According to r²SCAN, Sn-doped polar orthorhombic (Pca2_1) Hf0.5Zr0.5O2 with Sn on 6.25% of the cation sites and uncompensated vacancies on 1.56% of the O sites (stress-free, Hf15Zr15Sn2O63 SQS supercell, one configuration) (remark: not checked against measurements) has a lattice constant a of 5.282 Å, a lattice constant b of 5.042 Å and a lattice constant c of 5.088 Å.
At the r²SCAN level, wurtzite AlN with Mg on 4.17% of the cation sites and Sn on 4.17% of the cation sites (stress-free, one quasi-random Al44Mg2Sn2N48 cell) (remark: not checked against measurements) shows a lattice constant a of 3.133 Å and a lattice constant c of 5.018 Å.
According to r²SCAN, Cr3Si-type Nb3Al (remark: the lattice has imaginary phonons at 295 K in one or more functionals) has a lattice constant a of 5.184 Å. In experiments on Nb3Al (Pm-3n), a = 5.184 Å (Cr3Si type).
At the r²SCAN level, polar orthorhombic (Pca21) HfO2 with La on 12.5% of the cation sites, Ce on 6.25% of the cation sites and compensating vacancies on 3.12% of the O sites (stress-free, one quasi-random Hf26La4Ce2O62 cell) (remark: not checked against measurements; the polar phase is strongly distorted) shows a lattice constant a of 5.286 Å, a lattice constant b of 5.163 Å and a lattice constant c of 5.169 Å.
At the r²SCAN level, NaTl-type LiAl shows a lattice constant a of 6.344 Å. When it is measured, a = 6.376 Å (NaTl type, 300 K).
According to r²SCAN+rVV10, polar Pca2₁ ZrO2 with cation-site fractions of 6.25% Lu and 6.25% Ta (stress-free, Zr28Lu2Ta2O64 SQS supercell, one configuration) (remark: not checked against measurements) has a lattice constant a of 5.268 Å, a lattice constant b of 5.060 Å and a lattice constant c of 5.083 Å.
At the r²SCAN+rVV10 level, wurtzite ZnO doped with 33.3% Mg on the cation sites ((0001) film, in-plane biaxial strain -1%, a single quasi-random Zn32Mg16O48 configuration) (remark: not checked against measurements) shows a lattice constant a of 3.206 Å and a lattice constant c of 5.214 Å.
At the GGA-PBEsol level, wurtzite AlN doped with B (8.33% of all cation sites), with the dopants filling adjacent c-planes in sequence (Al44B4N48 supercell, zero stress) (remark: not checked against measurements) shows a lattice constant a of 3.079 Å and a lattice constant c of 4.912 Å.
At the LDA level, layered hexagonal (held flat) GaN with Mg on 16.7% of the cation sites and Ti on 16.7% of the cation sites (stress-free, one quasi-random Ga32Mg8Ti8N48 cell) (remark: not checked against measurements) shows a lattice constant a of 3.356 Å and a lattice constant c of 4.465 Å.
According to r²SCAN+rVV10, layered hexagonal (held flat) ZnO with Mg on 16.7% of the cation sites (clamped to the wurtzite phase's (0001) plane at 0% biaxial strain, one quasi-random Zn40Mg8O48 cell) (remark: not checked against measurements) has a lattice constant a of 3.232 Å and a lattice constant c of 4.770 Å.
At the LDA level, polar orthorhombic (Pca21) Hf0.5Zr0.5O2 with Y on 6.25% of the cation sites and compensating vacancies on 1.56% of the O sites ((111) film, in-plane biaxial strain +3%, a single quasi-random Hf15Zr15Y2O63 configuration) (remark: not checked against measurements) shows a lattice constant a of 5.260 Å, a lattice constant b of 5.078 Å and a lattice constant c of 5.089 Å.
At the r²SCAN+rVV10 level, a (110)-oriented TiO2/SnO2 superlattice in the rutile structure (layers alternately 2 and 1 cation planes thick, unstressed P2/m cell, parent rutile coordinate system with a ≤ b) (remark: not checked against measurements; the rutile cell can't hold a distortion that may lower it) shows a lattice constant a of 4.657 Å, a lattice constant b of 4.664 Å, a lattice constant c of 3.039 Å, a volume per formula unit of 33.00 Å³ and a largest deviation of a cell angle from 90° of 0.9 degrees.
At the r²SCAN level, Sc-doped layered hexagonal AlN (16.7% of cation sites, layers held flat) (stress-free, Al40Sc8N48 SQS supercell, one configuration) shows a lattice constant a of 3.362 Å and a lattice constant c of 4.219 Å.
At the r²SCAN level, polar orthorhombic (Pca21) Hf0.5Zr0.5O2 with Ce on 6.25% of the cation sites ((001) film at -3% biaxial strain, one quasi-random Hf15Zr15Ce2O64 cell) (remark: not checked against measurements) shows a lattice constant a of 5.127 Å, a lattice constant b of 4.926 Å and a lattice constant c of 5.213 Å.
According to r²SCAN, polar orthorhombic (Pca21) Hf0.5Zr0.5O2 with N on 3.12% of the anion sites and compensating vacancies on 1.56% of the O sites ((001) film at 0% biaxial strain, one quasi-random Hf16Zr16O61N2 cell) (remark: not checked against measurements) has a lattice constant a of 5.262 Å, a lattice constant b of 5.053 Å and a lattice constant c of 5.095 Å.
At the r²SCAN level, layered hexagonal (held flat) AlN with B on 16.7% of the cation sites, with the dopants confined to every second basal plane (stress-free, Al40B8N48 cell) (remark: not checked against measurements) shows a lattice constant a of 3.204 Å and a lattice constant c of 4.238 Å.